Relaxed structures from a DFT study of the reaction Si-H + NH3 → Si-NH2 + H2 of one molecule with one Si-H bond in silicon-rich hydrogenated amorphous silicon nitride (SiN:H) with 13% H (modelled as Si52N56H16)

They can include metastable forms, forms that only their symmetry keeps from distorting, and reference structures, such as a clean host or a free molecule. Many lattices were held, and may come from another functional. Learned potentials proposed many of the starting structures, and made any amorphous part.

A cell of the film with the gas or its products, at a minimum along the reaction's path (19 H, 57 N and 52 Si atoms), relaxed in r2SCAN+rVV10:
128
Lattice="10.9977 -0.0205 -0.093 -0.0211 11.4647 -0.0557 -0.0921 -0.0551 11.6884" pbc="T T T"
N 4.803 0.746 -0.012
N 9.83 7.244 -0.032
N 7.199 10.812 0.042
Si 2.019 4.763 0.174
H 3.832 0.842 0.268
N 1.181 1.173 0.333
N 2.976 8.466 0.333
Si 5.188 3.865 0.406
Si 8.832 11.187 0.438
N 8.832 1.407 1.002
Si 7.446 5.716 0.968
Si 8.804 8.25 1.032
Si 4.555 8.6 1.032
Si 5.872 11.395 0.97
Si 7.775 2.814 1.073
N 8.659 4.339 1.145
H 4.494 2.878 1.242
Si 1.531 8.343 1.295
N 0.942 9.993 1.267
N 5.771 5.232 1.373
N 9.279 9.862 1.647
N 3.021 4.846 1.704
N 4.899 10.17 1.727
Si 1.083 1.596 2.007
N 8.008 7.024 2.058
N 0.756 3.345 2.152
Si 10.143 4.16 2.215
Si 4.434 5.817 2.28
N 4.3 7.55 2.414
Si 10.762 10.302 2.409
N 10.863 0.557 2.608
N 6.887 2.64 2.611
Si 9.41 1.379 2.651
N 10.268 5.718 2.933
N 1.58 7.785 2.922
Si 6.642 0.951 2.968
Si 2.188 3.967 2.989
Si 4.263 10.941 3.164
N 9.495 2.979 3.273
N 8.247 0.51 3.509
Si 8.675 6.284 3.489
Si 2.707 1.159 3.637
Si 3.146 8.128 3.647
Si 0.677 6.492 3.761
H -0.025 9.662 3.796
Si 7.909 3.326 3.866
N 4.587 5.453 3.948
N 7.54 4.997 3.974
N 1.776 5.215 4.037
N 3.053 2.83 4.091
N 3.517 9.707 4.101
N 5.506 0.368 4.17
H 6.696 8.311 4.567
Si 6.019 5.151 4.852
Si 3.161 5.694 4.897
N 8.964 7.194 4.953
N 2.258 0.364 5.175
Si 8.448 0.812 5.172
N 2.955 7.335 5.178
N 7.907 2.459 5.373
H 9.851 0.662 5.575
N 5.52 3.645 5.577
Si 3.057 10.372 5.634
Si 3.805 3.235 5.67
Si 10.526 6.607 5.655
Si 7.419 7.615 5.662
H 9.472 9.649 5.801
N 7.416 11.069 5.792
Si 5.821 0.121 5.879
H 10.204 5.202 6.051
N 6.449 6.266 6.127
H -0.062 10.634 6.061
H 0.654 2.209 6.21
N 3.235 4.76 6.266
Si 6.717 2.89 6.527
N 4.524 10.656 6.509
Si 1.783 1.322 6.557
Si 2.204 7.699 6.682
N 2.065 9.398 6.685
Si 8.411 10.077 6.701
N 6.051 1.432 7.015
N 3.228 2.2 6.958
N 0.558 7.204 7.053
N 7.622 8.595 7.052
Si 0.625 10.243 7.275
Si 3.912 5.349 7.723
Si 6.237 5.585 7.735
N 7.077 4.032 7.788
N 1.378 0.243 7.868
N 3.223 6.945 7.863
N 8.861 11.074 8.056
H 7.991 4.015 8.238
H 8.214 0.361 8.276
Si 4.551 10.524 8.28
N 10.656 9.332 8.373
Si 6.893 8.361 8.559
Si 5.584 1.148 8.653
Si 3.629 2.486 8.656
Si 0.002 7.66 8.652
N 5.222 8.908 8.661
H 9.775 6.839 8.802
N 3.495 4.17 8.935
N 6.822 6.688 9.006
Si 2.462 -0.014 9.206
Si 3.981 7.776 9.16
Si 9.388 10.092 9.353
H 6.757 1.313 9.553
N 7.937 9.106 9.722
N 2.595 1.658 9.767
H 0.157 2.67 10.089
N 1.002 7.55 10.074
N 4.497 6.398 10.185
N 1.741 10.378 10.315
Si 2.314 8.712 10.403
Si 3.731 4.884 10.491
H 6.843 3.117 10.57
H 4.451 9.792 10.559
Si 6.142 6.627 10.697
H 9.211 7.078 10.786
H 4.377 10.513 10.764
N 9.934 10.824 10.848
Si 1.418 2.404 10.853
H 5.046 1.526 11.216
Si 7.211 9.096 11.311
N 6.531 2.993 11.528
Si 0.64 10.933 11.518
Si 0.424 6.804 11.585
N 5.768 8.182 11.559

A cell of the film after the reaction, with the volatile product taken out (17 H, 57 N and 52 Si atoms), relaxed in r2SCAN+rVV10:
126
Lattice="10.9977 -0.0205 -0.093 -0.0211 11.4647 -0.0557 -0.0921 -0.0551 11.6884" pbc="T T T"
N 9.831 7.239 -0.022
H 3.771 0.526 0.127
N 7.214 10.805 0.054
Si 2.008 4.762 0.178
N 1.179 1.178 0.341
N 2.976 8.489 0.335
Si 5.161 3.82 0.392
Si 8.837 11.184 0.445
Si 5.838 11.36 0.923
N 8.833 1.411 0.992
Si 7.421 5.704 0.972
Si 8.797 8.241 1.036
Si 4.553 8.596 1.036
Si 7.76 2.804 1.06
N 8.638 4.335 1.133
H 4.441 2.798 1.18
Si 1.53 8.353 1.299
N 0.943 10.002 1.276
N 5.751 5.191 1.367
N 3.014 4.827 1.705
N 9.282 9.849 1.652
N 4.91 10.146 1.751
Si 1.072 1.597 2.017
N 7.99 7.015 2.058
N 0.741 3.344 2.158
Si 10.127 4.16 2.21
Si 4.422 5.8 2.276
N 4.291 7.534 2.409
Si 10.758 10.301 2.417
N 10.847 0.556 2.61
Si 9.393 1.38 2.642
N 6.865 2.646 2.598
Si 6.606 0.96 2.94
N 10.255 5.718 2.933
N 1.574 7.787 2.923
Si 2.174 3.962 2.995
Si 4.258 10.936 3.166
N 9.475 2.98 3.263
N 8.214 0.512 3.482
Si 8.662 6.284 3.492
Si 2.7 1.159 3.644
Si 3.143 8.125 3.648
Si 0.667 6.493 3.76
H -0.022 9.666 3.806
Si 7.89 3.326 3.854
N 4.575 5.45 3.948
N 7.527 4.998 3.973
N 1.767 5.218 4.037
N 3.042 2.831 4.1
N 3.517 9.703 4.109
N 5.495 0.371 4.165
H 6.691 8.32 4.567
Si 6.008 5.158 4.853
Si 3.151 5.697 4.898
N 8.955 7.196 4.957
Si 8.43 0.809 5.145
N 2.263 0.366 5.185
N 2.948 7.337 5.181
N 7.895 2.458 5.359
H 9.839 0.657 5.529
N 5.511 3.654 5.578
Si 3.06 10.372 5.643
Si 3.797 3.244 5.676
Si 10.522 6.612 5.658
Si 7.408 7.624 5.665
H 9.472 9.646 5.819
N 7.412 11.069 5.784
Si 5.815 0.122 5.875
H 10.2 5.209 6.058
N 6.436 6.275 6.126
H -0.066 10.659 6.083
H 0.649 2.199 6.22
N 3.228 4.772 6.272
Si 6.715 2.897 6.517
N 4.526 10.654 6.522
Si 1.786 1.322 6.568
Si 2.207 7.707 6.689
N 2.063 9.405 6.692
Si 8.404 10.085 6.705
N 6.046 1.44 7.001
N 3.225 2.209 6.965
N 0.562 7.205 7.057
N 7.597 8.609 7.056
Si 0.629 10.255 7.289
Si 3.908 5.366 7.727
Si 6.231 5.593 7.734
N 7.075 4.041 7.779
N 1.393 0.247 7.886
N 3.243 6.974 7.871
N 8.856 11.078 8.061
H 7.983 4.016 8.242
H 8.212 0.367 8.285
Si 4.56 10.554 8.303
N 10.66 9.338 8.38
Si 5.589 1.167 8.639
Si 6.887 8.38 8.573
Si 3.627 2.504 8.66
Si 0.003 7.665 8.656
N 5.222 8.962 8.741
H 9.775 6.846 8.804
N 3.481 4.187 8.936
N 6.799 6.704 9.007
Si 2.481 -0.004 9.226
Si 3.981 7.805 9.187
Si 9.39 10.096 9.358
H 6.771 1.322 9.529
N 7.947 9.107 9.729
N 2.604 1.672 9.78
H 0.158 2.665 10.089
N 1.002 7.556 10.079
N 4.482 6.409 10.203
N 1.748 10.391 10.328
Si 2.307 8.724 10.41
Si 3.719 4.891 10.495
H 6.793 3.022 10.556
Si 6.127 6.639 10.703
H 9.207 7.057 10.8
Si 1.416 2.409 10.862
N 9.938 10.825 10.854
H 4.884 1.308 11.067
Si 7.211 9.097 11.314
N 4.648 0.423 11.505
N 6.5 2.94 11.525
N 5.75 8.209 11.549
Si 0.638 10.941 11.527
Si 0.425 6.808 11.59

A cell of the film with the gas or its products, at a minimum along the reaction's path (19 H, 57 N and 52 Si atoms), relaxed in r2SCAN+rVV10:
128
Lattice="11.2671 -0.0066 -0.0688 -0.0067 11.2445 -0.048 -0.0685 -0.0476 11.0235" pbc="T T T"
Si 9.108 6.723 0.187
H 11.19 4.324 0.261
H 5.31 8.727 0.293
H 9.543 1.204 0.542
Si 1.963 0.128 0.602
H 0.51 0.365 0.608
N 2.724 1.648 0.637
N 4.783 5.897 0.629
Si 2.265 7.401 0.656
Si 3.43 4.773 0.778
N 7.675 5.962 0.771
Si 0.115 8.409 0.84
Si 8.126 1.135 0.928
H 10.164 10.791 1.189
N 7.486 2.677 1.37
N 2.184 5.81 1.412
N 5.004 0.741 1.504
N 10.009 7.53 1.501
N 3.497 8.178 1.755
N 4.024 3.591 1.948
Si 3.731 1.873 2.024
Si 4.686 6.971 1.995
N 2.269 10.541 2.04
H -0.013 3.854 2.169
N 10.375 10.788 2.19
N 7.705 0.16 2.275
Si 7.223 5.961 2.433
N 6.246 7.396 2.441
Si 0.625 9.962 2.391
Si 6.043 0.258 2.751
Si 3.519 9.551 2.839
Si 7.261 2.943 3.101
N 6.486 4.521 3.068
Si 2.394 5.904 3.132
Si 8.947 10.676 3.109
Si 9.369 7.667 3.23
N 5.34 9.968 3.158
Si 4.79 4.43 3.307
N 4.108 6.001 3.321
N 8.564 6.152 3.399
N 8.29 9.065 3.368
Si 6.549 8.698 3.505
Si 0.352 3.839 3.593
N 3.244 1.489 3.711
N 6.079 1.747 3.716
H 0.62 9.253 3.654
N 1.945 4.409 3.822
H 1.085 11.194 3.973
N 8.73 3.141 4.126
N 1.593 7.073 4.081
N 0.182 2.274 4.267
Si 1.612 1.243 4.447
N 10.739 5.001 4.423
Si 9.027 4.873 4.486
N 9.317 0.314 4.597
Si 4.683 1.965 4.721
N 10.317 7.686 4.703
N 4.441 3.695 4.829
Si 9.879 1.912 4.946
Si 2.275 8.52 4.854
Si 0.22 6.462 4.979
H 5.576 7.278 5.031
N 6.261 8.033 5.036
Si 2.799 4.184 5.321
H 8.429 5.178 5.806
N 0.999 9.411 5.798
Si 8.938 10.518 5.882
Si 10.528 8.837 6
N 7.174 10.452 6.031
N 1.768 1.053 6.145
N 5 1.226 6.24
N 3.286 7.796 6.15
H 7.528 1.759 6.343
Si 6.348 8.977 6.449
H 5.175 4.187 6.64
Si 2.587 6.24 6.601
N 0.831 6.442 6.581
N 10.179 1.906 6.817
H 10.325 4.475 6.778
Si 1.597 10.719 6.783
Si 6.615 0.707 6.857
Si 2.211 2.598 6.867
H 7.965 7.407 7.013
Si 4.096 8.881 7.254
N 7.335 8.045 7.501
N 3.125 10.305 7.495
Si 10.127 0.245 7.58
Si 4.365 2.148 7.603
N 5.05 3.969 7.646
Si 10.677 3.367 7.665
N 10.27 8.173 7.684
H 7.552 3.449 7.92
N 1.15 3.394 8.031
H 4.38 4.668 8.026
H 5.966 4.061 8.102
Si 0.309 7.075 8.106
N 0.415 10.833 8.058
H 5.654 1.791 8.329
N 2.886 5.866 8.307
N 1.496 8.174 8.688
H 5.558 6.178 8.782
N 9.121 10.692 8.825
N 3.251 1.487 8.909
N 4.223 8.219 8.872
Si 7.766 0.529 9.022
Si 1.783 4.69 9.016
Si 3.362 11.039 9.031
Si 8.199 2.877 9.143
Si 7.091 7.778 9.149
N 9.788 3.626 9.161
Si 9.591 9.014 9.164
N 0.367 5.719 9.283
Si 0.912 9.672 9.308
N 6.403 6.198 9.353
Si 2.845 7.339 9.357
N 4.872 10.724 9.751
Si 5.351 9.059 9.898
N 8.578 7.876 9.992
N 2.185 10.442 10.142
Si 10.39 4.944 10.184
Si 3.408 2.415 10.323
N 2.798 4.027 10.309
N 10.899 9.186 10.288
N 5.145 2.344 10.52
N 7.147 0.391 10.665
Si 5.475 0.669 10.884
Si 6.603 3.237 10.921
Si 6.217 5.456 10.876

A cell of the film with the gas or its products, at a minimum along the reaction's path (19 H, 57 N and 52 Si atoms), relaxed in r2SCAN+rVV10:
128
Lattice="11.2671 -0.0066 -0.0688 -0.0067 11.2445 -0.048 -0.0685 -0.0476 11.0235" pbc="T T T"
Si 9.094 6.745 0.18
H 11.196 4.381 0.287
H 5.293 8.726 0.279
Si 1.973 0.149 0.575
H 0.519 0.385 0.598
H 9.544 1.227 0.558
N 2.752 1.655 0.612
N 4.784 5.907 0.61
Si 2.264 7.416 0.635
Si 3.426 4.787 0.763
N 7.665 5.986 0.773
Si 0.116 8.421 0.826
Si 8.126 1.152 0.941
H 10.152 10.775 1.169
N 7.485 2.688 1.392
N 2.179 5.827 1.388
N 5.006 0.736 1.528
N 10.01 7.545 1.492
N 3.495 8.189 1.74
N 4.012 3.602 1.944
Si 3.739 1.88 2.02
Si 4.681 6.978 1.978
N 2.276 10.552 2.01
H 11.213 3.895 2.09
N 10.367 10.786 2.169
N 7.697 0.17 2.282
Si 7.216 5.969 2.431
N 6.237 7.403 2.438
Si 0.628 9.976 2.369
Si 6.041 0.26 2.776
Si 3.517 9.559 2.825
Si 7.252 2.955 3.118
N 6.474 4.531 3.076
Si 2.38 5.922 3.106
Si 8.946 10.679 3.097
Si 9.366 7.674 3.218
N 5.336 9.969 3.173
Si 4.775 4.443 3.302
N 4.094 6.014 3.305
N 8.562 6.158 3.39
N 8.286 9.071 3.361
Si 6.545 8.697 3.504
Si 0.331 3.862 3.576
H 0.629 9.257 3.628
N 3.248 1.485 3.724
N 6.077 1.745 3.756
N 1.926 4.429 3.793
H 1.056 11.194 3.903
N 8.717 3.155 4.137
N 1.578 7.082 4.066
N 0.164 2.283 4.222
Si 1.586 1.237 4.389
N 10.727 5.003 4.442
Si 9.013 4.889 4.492
N 9.321 0.323 4.582
N 10.306 7.695 4.695
Si 4.686 2.001 4.757
N 4.409 3.714 4.819
Si 2.264 8.528 4.835
Si 9.87 1.928 4.932
Si 0.209 6.472 4.975
H 5.592 7.256 5.024
N 6.268 8.019 5.031
Si 2.783 4.23 5.292
H 8.402 5.204 5.802
N 0.989 9.414 5.78
Si 8.938 10.526 5.864
Si 10.523 8.841 5.992
N 7.163 10.446 5.995
N 1.674 1.043 6.088
N 3.275 7.809 6.134
H 7.568 1.729 6.321
N 5.028 1.353 6.359
Si 6.342 8.968 6.438
Si 2.573 6.258 6.598
N 0.818 6.463 6.575
Si 2.011 2.638 6.736
Si 6.648 0.687 6.834
N 10.168 1.936 6.803
H 10.237 4.517 6.827
Si 1.579 10.723 6.758
H 5.409 4.127 7.038
H 7.98 7.429 7.011
Si 4.087 8.895 7.233
Si 4.08 2.305 7.48
N 7.338 8.058 7.496
N 3.131 10.341 7.452
Si 10.12 0.268 7.562
Si 10.624 3.396 7.684
N 10.262 8.19 7.68
H 7.62 3.579 7.919
N 4.88 3.819 7.856
N 1.099 3.421 8.012
N 0.406 10.852 8.036
Si 0.303 7.095 8.104
H 4.274 4.591 8.158
N 2.849 5.894 8.299
H 6.184 1.831 8.519
H 6.016 2.583 8.46
H 5.906 5.856 8.577
N 1.49 8.202 8.676
N 9.124 10.713 8.814
N 3.363 1.529 8.879
N 4.208 8.249 8.852
Si 7.786 0.556 9.028
Si 1.764 4.709 9.008
Si 3.392 11.07 8.99
Si 8.188 2.929 9.136
Si 7.09 7.778 9.142
N 9.805 3.609 9.214
Si 9.592 9.036 9.163
N 0.351 5.74 9.284
N 6.494 6.174 9.342
Si 2.84 7.359 9.339
Si 0.913 9.703 9.291
N 4.88 10.736 9.755
Si 5.344 9.06 9.886
N 8.573 7.917 9.999
N 2.189 10.503 10.092
Si 10.384 4.964 10.199
Si 3.453 2.446 10.316
N 2.786 4.036 10.297
N 10.905 9.217 10.28
N 5.158 2.348 10.582
N 7.157 0.411 10.666
Si 5.481 0.671 10.908
Si 6.61 3.251 10.938
Si 6.223 5.456 10.856

A cell of the film after the reaction, with the volatile product taken out (17 H, 57 N and 52 Si atoms), relaxed in r2SCAN+rVV10:
126
Lattice="11.2671 -0.0066 -0.0688 -0.0067 11.2445 -0.048 -0.0685 -0.0476 11.0235" pbc="T T T"
Si 9.087 6.754 0.175
H 11.171 4.365 0.27
H 5.303 8.7 0.276
Si 1.971 0.147 0.579
H 0.519 0.392 0.6
H 9.539 1.235 0.566
N 2.755 1.651 0.612
N 4.781 5.908 0.603
Si 2.254 7.415 0.632
Si 3.426 4.784 0.758
N 7.658 5.984 0.761
Si 0.103 8.432 0.82
Si 8.12 1.155 0.946
H 10.152 10.796 1.176
N 7.465 2.692 1.37
N 2.176 5.823 1.385
N 5.007 0.742 1.522
N 9.999 7.556 1.489
N 3.488 8.191 1.736
N 4.022 3.6 1.933
Si 3.74 1.879 2.021
Si 4.677 6.982 1.97
N 2.271 10.557 2.018
H 11.229 3.882 2.086
N 10.366 10.797 2.177
N 7.696 0.186 2.296
Si 7.212 5.974 2.421
N 6.232 7.407 2.434
Si 0.623 9.979 2.37
Si 6.036 0.269 2.776
Si 3.512 9.56 2.825
Si 7.248 2.96 3.1
N 6.473 4.536 3.066
Si 2.378 5.922 3.105
Si 8.944 10.687 3.103
Si 9.36 7.682 3.217
N 5.333 9.976 3.167
Si 4.777 4.448 3.298
N 4.092 6.016 3.297
N 8.557 6.165 3.382
N 8.28 9.079 3.361
Si 6.54 8.704 3.498
Si 0.336 3.861 3.575
H 0.622 9.259 3.628
N 3.25 1.493 3.729
N 6.07 1.756 3.752
N 1.931 4.429 3.796
H 1.064 11.199 3.92
N 8.717 3.157 4.118
N 1.575 7.085 4.062
N 0.166 2.287 4.232
Si 1.591 1.244 4.403
N 10.727 5.01 4.424
Si 9.013 4.891 4.477
N 9.314 0.327 4.588
N 10.302 7.7 4.694
Si 4.686 2.015 4.759
N 4.415 3.725 4.821
Si 2.26 8.528 4.838
Si 9.865 1.933 4.929
Si 0.207 6.476 4.97
H 5.591 7.282 5.034
N 6.265 8.047 5.033
Si 2.789 4.232 5.297
H 8.405 5.201 5.79
N 0.984 9.42 5.783
Si 8.934 10.536 5.876
Si 10.515 8.847 5.991
N 1.694 1.053 6.103
N 3.271 7.805 6.134
N 7.161 10.474 6.062
H 7.579 1.738 6.269
N 5.029 1.356 6.363
Si 6.338 8.984 6.45
Si 2.574 6.253 6.602
N 0.816 6.465 6.573
Si 6.642 0.745 6.841
N 10.16 1.944 6.803
Si 2.038 2.645 6.758
H 10.263 4.521 6.787
Si 1.577 10.727 6.765
H 7.962 7.415 6.995
H 5.577 4.016 7.17
Si 4.083 8.887 7.236
Si 4.111 2.288 7.515
N 7.332 8.049 7.488
N 3.124 10.329 7.458
Si 10.118 0.279 7.562
Si 10.622 3.411 7.667
N 10.255 8.197 7.678
H 7.566 3.442 7.868
N 1.096 3.421 8.016
N 5.026 3.681 7.96
N 0.4 10.857 8.043
Si 0.297 7.097 8.101
H 4.454 4.459 8.301
N 2.856 5.886 8.299
H 5.86 5.904 8.577
N 1.481 8.201 8.68
N 9.086 10.733 8.792
N 3.33 1.5 8.878
N 4.202 8.235 8.852
Si 1.771 4.706 9.006
Si 3.384 11.048 9
Si 7.77 0.609 9.059
Si 8.176 2.933 9.124
Si 7.087 7.774 9.134
N 9.771 3.658 9.175
Si 9.572 9.051 9.155
N 0.356 5.741 9.282
N 6.489 6.169 9.329
Si 2.831 7.351 9.338
Si 0.902 9.702 9.293
N 4.873 10.713 9.761
Si 5.34 9.042 9.884
N 8.564 7.924 9.994
N 2.183 10.484 10.105
Si 10.375 4.979 10.187
Si 3.453 2.426 10.307
N 2.796 4.025 10.292
N 10.885 9.233 10.276
N 5.174 2.304 10.508
N 7.16 0.384 10.685
Si 6.216 5.451 10.845
Si 5.484 0.65 10.901
Si 6.596 3.24 10.896

A cell of the film with the gas or its products, at a minimum along the reaction's path (19 H, 57 N and 52 Si atoms), relaxed in r2SCAN+rVV10:
128
Lattice="11.2671 -0.0066 -0.0688 -0.0067 11.2445 -0.048 -0.0685 -0.0476 11.0235" pbc="T T T"
Si 9.172 6.801 0.149
H 5.42 8.726 0.269
H 0.975 4.682 0.545
Si 2.079 0.22 0.576
H 0.627 0.488 0.587
H 9.62 1.343 0.561
N 2.862 1.729 0.607
N 4.906 5.994 0.612
Si 2.357 7.471 0.626
Si 3.604 4.835 0.746
N 7.74 6.053 0.735
Si 0.198 8.489 0.787
Si 8.201 1.212 0.932
H 10.248 10.862 1.136
H 9.284 4.029 1.237
N 7.516 2.731 1.374
H 9.96 4.277 1.435
N 2.308 5.858 1.377
N 10.092 7.603 1.446
N 5.108 0.805 1.51
N 3.583 8.254 1.732
N 4.162 3.663 1.948
Si 3.851 1.949 2.019
Si 4.789 7.062 1.969
N 2.361 10.625 2.016
H 0.314 3.857 2.148
N 10.461 10.871 2.137
N 7.787 0.247 2.281
Si 0.711 10.038 2.346
Si 7.303 6.044 2.403
N 6.343 7.487 2.419
Si 6.131 0.334 2.77
Si 3.605 9.624 2.827
Si 7.34 3.019 3.108
N 6.586 4.604 3.071
Si 2.514 5.991 3.107
Si 9.044 10.751 3.072
Si 9.454 7.749 3.178
N 5.429 10.043 3.157
Si 4.893 4.516 3.325
N 4.219 6.089 3.298
N 8.38 9.146 3.327
N 8.65 6.239 3.356
Si 6.641 8.777 3.486
Si 0.518 3.913 3.594
H 0.693 9.364 3.624
N 3.361 1.57 3.727
N 6.17 1.816 3.756
N 2.086 4.513 3.844
H 1.195 0.032 3.996
N 1.689 7.181 4
N 8.826 3.221 4.095
N 0.286 2.357 4.255
N 10.848 5.102 4.305
Si 1.719 1.317 4.429
Si 9.137 4.96 4.428
N 9.407 0.396 4.552
N 10.414 7.783 4.633
Si 4.79 2.083 4.769
Si 2.377 8.581 4.846
Si 9.964 1.994 4.904
N 4.542 3.795 4.856
Si 0.323 6.564 4.896
H 5.717 7.316 5.011
N 6.355 8.11 5.013
Si 2.925 4.312 5.353
H 8.581 5.274 5.762
N 1.095 9.506 5.759
Si 9.019 10.595 5.829
Si 10.612 8.944 5.923
N 7.247 10.523 6.03
N 1.852 1.151 6.133
N 3.359 7.837 6.15
H 7.667 1.779 6.259
N 5.11 1.399 6.359
Si 6.423 9.034 6.436
N 0.902 6.557 6.498
H 10.451 4.523 6.625
Si 2.644 6.286 6.664
Si 6.722 0.787 6.819
N 10.232 1.977 6.761
Si 2.148 2.75 6.821
Si 1.691 10.805 6.763
H 8.067 7.481 6.958
Si 4.17 8.922 7.241
Si 10.208 0.323 7.527
N 7.426 8.097 7.46
N 3.227 10.376 7.458
Si 4.241 2.343 7.557
Si 10.697 3.452 7.583
N 10.34 8.326 7.603
H 7.352 3.456 7.913
Si 0.375 7.232 8.001
N 0.498 10.943 8.029
N 1.139 3.439 8.069
H 5.099 3.426 8.081
N 2.823 5.914 8.362
H 5.872 5.934 8.573
N 1.569 8.297 8.64
N 9.175 10.8 8.764
N 3.412 1.532 8.881
N 4.281 8.258 8.853
Si 7.846 0.653 9.034
N 9.715 3.792 8.998
Si 3.481 11.085 9.003
Si 8.168 2.99 9.075
N 0.292 5.925 9.115
Si 7.173 7.79 9.096
Si 9.66 9.108 9.107
Si 1.691 4.721 9.181
N 6.559 6.183 9.286
Si 2.881 7.393 9.32
Si 0.989 9.78 9.277
N 4.969 10.736 9.765
N 8.67 7.939 9.932
Si 5.43 9.058 9.874
Si 10.38 5.088 9.971
N 2.272 10.54 10.109
N 10.964 9.296 10.247
Si 3.587 2.488 10.29
N 3.057 4.102 10.269
N 5.304 2.325 10.461
N 7.268 0.413 10.672
N 0.472 4.185 10.751
Si 6.304 5.511 10.826
Si 5.591 0.677 10.89
Si 6.679 3.293 10.908
H 0.361 3.19 10.952

A cell of the film after the reaction, with the volatile product taken out (17 H, 57 N and 52 Si atoms), relaxed in r2SCAN+rVV10:
126
Lattice="11.2671 -0.0066 -0.0688 -0.0067 11.2445 -0.048 -0.0685 -0.0476 11.0235" pbc="T T T"
Si 9.184 6.794 0.16
H 5.419 8.73 0.267
H 9.642 1.314 0.544
Si 2.086 0.22 0.571
H 0.634 0.486 0.587
N 2.87 1.728 0.599
H 0.956 4.635 0.579
N 4.911 5.992 0.609
Si 2.363 7.473 0.616
Si 3.603 4.838 0.74
N 7.755 6.042 0.745
Si 0.205 8.491 0.789
Si 8.223 1.219 0.928
H 10.255 10.852 1.141
N 7.573 2.755 1.367
N 2.305 5.862 1.363
N 5.119 0.813 1.504
N 10.102 7.605 1.452
N 3.587 8.253 1.728
N 4.166 3.663 1.937
Si 3.856 1.95 2.012
Si 4.788 7.057 1.969
N 2.37 10.625 2.01
N 10.468 10.865 2.142
H 0.054 3.927 2.166
N 7.797 0.254 2.276
Si 0.722 10.039 2.347
Si 7.31 6.041 2.408
N 6.343 7.48 2.422
Si 6.14 0.338 2.764
Si 3.611 9.623 2.822
Si 7.355 3.026 3.098
N 6.586 4.604 3.071
Si 2.497 5.985 3.093
Si 9.048 10.751 3.072
Si 9.459 7.75 3.182
N 5.436 10.045 3.152
Si 4.891 4.515 3.316
N 4.205 6.083 3.291
N 8.382 9.146 3.324
N 8.659 6.236 3.36
Si 6.644 8.777 3.485
Si 0.451 3.926 3.582
H 0.713 9.354 3.62
N 3.364 1.565 3.718
N 6.175 1.824 3.745
N 2.045 4.494 3.793
H 1.195 0.035 3.984
N 1.683 7.168 4.009
N 8.831 3.226 4.101
N 0.278 2.356 4.237
Si 1.716 1.324 4.418
N 10.833 5.101 4.37
Si 9.123 4.965 4.453
N 9.407 0.394 4.554
N 10.414 7.788 4.641
Si 4.79 2.085 4.758
N 4.519 3.795 4.839
Si 2.377 8.577 4.841
Si 9.965 1.991 4.903
Si 0.316 6.566 4.916
H 5.722 7.317 5.013
N 6.361 8.111 5.013
Si 2.891 4.304 5.312
H 8.531 5.274 5.773
N 1.097 9.504 5.759
Si 9.021 10.596 5.834
Si 10.616 8.943 5.934
N 7.249 10.524 6.032
N 1.847 1.15 6.122
N 3.362 7.836 6.143
H 7.671 1.78 6.253
N 5.115 1.408 6.35
Si 6.428 9.034 6.437
N 0.901 6.56 6.514
H 10.44 4.533 6.638
Si 2.643 6.283 6.648
Si 6.725 0.791 6.816
N 10.238 1.98 6.758
Si 2.146 2.749 6.807
Si 1.694 10.806 6.757
H 8.072 7.482 6.961
Si 4.174 8.922 7.235
Si 10.212 0.326 7.528
Si 4.24 2.351 7.545
N 7.431 8.098 7.464
N 3.232 10.378 7.452
Si 10.698 3.455 7.583
N 10.345 8.319 7.615
H 7.361 3.459 7.9
Si 0.381 7.224 8.02
N 0.503 10.941 8.026
N 1.143 3.445 8.058
H 5.093 3.439 8.069
N 2.833 5.912 8.347
H 5.881 5.936 8.58
N 1.576 8.295 8.645
N 4.29 8.26 8.847
N 9.18 10.799 8.766
N 3.422 1.537 8.874
Si 7.852 0.657 9.03
N 9.72 3.793 8.998
Si 3.489 11.089 8.996
Si 8.174 2.994 9.066
N 0.314 5.914 9.148
Si 7.182 7.791 9.101
Si 9.665 9.109 9.115
Si 1.709 4.719 9.166
N 6.568 6.185 9.293
Si 2.893 7.39 9.312
Si 0.996 9.781 9.276
N 4.978 10.741 9.759
N 8.679 7.934 9.941
Si 5.436 9.062 9.871
Si 10.391 5.067 9.993
N 2.28 10.543 10.103
Si 3.594 2.491 10.284
N 3.049 4.103 10.265
N 10.972 9.3 10.25
N 5.314 2.337 10.462
N 7.277 0.426 10.67
N 0.434 4.14 10.797
Si 6.315 5.509 10.831
Si 5.6 0.685 10.884
Si 6.703 3.297 10.906
H 0.302 3.15 10.998
